U₄Te₃O₄ (I4/mmm, tetragonal)
functional: r2SCAN
largest spin moment on one atom: 2.511 μB

YCa₂S₃ (P3̄m1, trigonal)
functional: LDA
lowest optical phonon at the zone centre (negative if imaginary): 127.3 cm⁻¹

Rh₂CoFe₅ (I4/mmm, tetragonal)
functional: r2SCAN
density of states within about 0.4 eV of the Fermi level: 0.416 states/eV per atom
spin polarisation near the Fermi level: -42.87 %
largest spin moment on one atom: 3.120 μB

Ga7AlTe2Se6 (P3m1), -2% uniaxial strain along [1-100]
functional: r2SCAN+D3(BJ)
electron effective mass: 0.42 m_e

Zn₂Cd₃Se₂Te₃ (R3m, rhombohedral), strained +6.75% in shear between [11̄00] and [0001]
functional: WC
electron effective mass: 0.06 m_e

RhV₇ (I4/mmm, tetragonal), under biaxial strain of -3% in the (001) plane
functional: r2SCAN
remark: doubtful
energy relative to the unstrained cell: 28.25 meV/atom

Ga₅Ni₂Ba (Immm, orthorhombic)
functional: r2SCAN
bulk modulus: 70 GPa

Ga2Al6N4Sb3As (Cm)
functional: HSE06
remark: doubtful: it includes the strain energy of another functional's geometry
formation energy: -0.4 eV/atom

Mn₄CaBaP₄ (Pm, monoclinic)
functional: r2SCAN
remark: doubtful
formation energy: -0.7 eV/atom

Ag₃Nb₅ (C2/m, monoclinic)
functional: WC
density of states within about 0.2 eV of the Fermi level: 0.864 states/eV per atom

PtNi₆Ge₄ (P3m1, trigonal), strained +4.5% in shear between [112̄0] and [0001]
functional: LAK
density of states within about 0.4 eV of the Fermi level: 0.550 states/eV per atom

MnFePtNi (P4mm), at 6 GPa
functional: PBEsol
remark: not the ground state
lattice constant a: 3.012 Å
lattice constant c: 5.457 Å
density: 12.22 g/cm³
mean distance to the nearest neighbour: 2.493 Å
shortest distance from Ni to its first shell of neighbours: 2.450 Å
longest distance from Ni to its first shell of neighbours: 3.012 Å